At the DFT-r2SCAN level, V(N) (q = 0) in ZrN (P6₃/mmc) (36-atom host supercell, N-rich regime) shows a defect formation energy of 3.75 eV.
At the DFT-PBE level, a neutral C vacancy (site 2 of 6) in TiSiC2 (P3m1) (36-atom cell, from the pure elements) (remark: doubtful: it includes the strain energy of another functional's geometry) shows a defect formation energy of 1.01 eV.
At the revTPSS level, a neutral Si vacancy in Si3P4 (I-43d) (28-atom cell, Si-rich) (remark: doubtful: it includes the strain energy of another functional's geometry) shows a defect formation energy of 1.19 eV.
According to PET-OMat-S (machine-learned potential), V(Hf) (q = 0) (14-fold site) in Hf₂Mn (Fd-3m) (24-atom host supercell, Hf-rich regime) has a defect formation energy of 3.12 eV.
According to MACE-MPA-0 (machine-learned potential), V(Si) (q = 0) (site 2 of 4) in GeSi₄C (P3m1) (24-site supercell, all Δμ = 0 relative to the elemental phases) has a defect formation energy of 2.13 eV.
At the PBE+D3(BJ) level, V(W) (q = 0) in TaWS₃Te (P3m1) (24-site supercell, all Δμ = 0 relative to the elemental phases) shows a defect formation energy of 3.27 eV.
At the DFT-PBEsol level, As(P) (q = 0) (site 2 of 2) in Ga₃P₂As (P3m1) (24-site supercell, all Δμ = 0 relative to the elemental phases) shows a defect formation energy of 0.20 eV.
According to WC, In(Al) (q = 0) in InGa₂Al₃P₆ (P31m) (36-site supercell, all Δμ = 0 relative to the elemental phases) (remark: doubtful: it includes the strain energy of another functional's geometry) has a defect formation energy of 0.73 eV.
According to PBE+D3(BJ), V(S) (q = 0) (site 4 of 4) in ordered Hf₀.₇₅Zr₀.₂₅S₂ (C2/m) (24-site supercell, all Δμ = 0 relative to the elemental phases) has a defect formation energy of 3.97 eV.
According to MACE-MPA-0 (machine-learned potential), V(Ga) (q = 0) in ordered Ga₀.₂₅Al₀.₇₅P₀.₇₅As₀.₂₅ (Pmm2) (32-site supercell, all Δμ = 0 relative to the elemental phases) has a defect formation energy of 3.42 eV.
According to DFT-r2SCAN, V(P) (q = 0) in ordered AlP₀.₅Sb₀.₅ (R3m) (28-site supercell, all Δμ = 0 relative to the elemental phases) (remark: doubtful: it includes the strain energy of another functional's geometry) has a defect formation energy of 4.21 eV.
At the DFT-PBE level, V(W) (q = 0) in W₂MoSi₆ (C222) (36-site supercell, all Δμ = 0 relative to the elemental phases) (remark: doubtful: it includes the strain energy of another functional's geometry) shows a defect formation energy of 2.06 eV.
At the DFT-PBEsol level, a neutral C vacancy (6-fold site) in rhombohedral Al4C3 (R-3m) (under +1.5% of biaxial strain in the (0001) plane, 49-atom cell, Al-rich) shows a defect formation energy of 2.45 eV.
According to SevenNet-0 (machine-learned potential), S(Se) (q = 0) (site 1 of 3) in Pb₆SSe₃Te₂ (P3m1) (48-site supercell, all Δμ = 0 relative to the elemental phases) has a defect formation energy of 0.11 eV.
According to PBE+D3(BJ), Oᵢ (q = 0) in MgInAlO₄ (Imma) (28-site supercell, all Δμ = 0 relative to the elemental phases) (remark: doubtful: it includes the strain energy of another functional's geometry) has a defect formation energy of 1.30 eV.
According to DFT-PBEsol, V(Cu) (q = 0) (7-fold site) in Cu₃Se₂ (Cm) (30-atom host supercell, Cu-rich regime) has a defect formation energy of 0.45 eV.
According to DFT-PBE, V(O) (q = 0) (next to 2 Hf) in ordered Hf₀.₅Zr₀.₅O₂ (P-4m2) (24-site supercell, all Δμ = 0 relative to the elemental phases) (remark: doubtful: it includes the strain energy of another functional's geometry) has a defect formation energy of 5.87 eV.
At the SevenNet-l3i5+D3(BJ) (machine-learned potential) level, V(As) (q = 0) in ordered AlAs₀.₅P₀.₅ (P-4m2) (32-site supercell, all Δμ = 0 relative to the elemental phases) shows a defect formation energy of 3.62 eV.
According to MACE-MPA-0 (machine-learned potential), V(Pt) (q = 0) in Pt₂Si₃ (P6₃/mmc) (40-atom host supercell, Pt-rich regime) has a defect formation energy of 2.74 eV.
At the DFT-PBEsol level, a neutral Se-on-Bi antisite (next to 1 Se and 5 Te) in a sheet of Bi2Sb2SeTe5 (20-atom cell, from the pure elements) shows a defect formation energy of 1.28 eV.
According to PET-OMat-S (machine-learned potential), a neutral P vacancy in Ga2PSb (P3m1) (36-atom cell, from the pure elements) has a defect formation energy of 1.89 eV.
According to SevenNet-0 (machine-learned potential), V(Zr) (q = 0) in ordered Zr₀.₅Ti₀.₅Si₂ (Amm2) (30-site supercell, all Δμ = 0 relative to the elemental phases) has a defect formation energy of 3.33 eV.
According to AM05, a neutral Mg vacancy (next to 1 S and 3 Se) in MgZnSSe (P3m1) (48-atom cell, from the pure elements) (remark: doubtful: it includes the strain energy of another functional's geometry) has a defect formation energy of 4.79 eV.
According to PET-OMat-S (machine-learned potential), a neutral Pt vacancy (next to 2 S and 4 Se) in SnPt3SSe7 (Pm) (24-atom cell, from the pure elements) (remark: doubtful: it includes the strain energy of another functional's geometry) has a defect formation energy of 2.83 eV.